Computed values

DD-r2SCANH gives zinc-blende ZnSe [F-43m] (+2.4% shear strain between [110] and [001]) a calculated smallest direct gap of 2.523 eV. Experiment gives unstrained ZnSe (F-43m) a band gap of 2.69 eV.
LDA predicts that SrGe2I6 [No. 12] has a calculated smallest direct gap of 2.336 eV.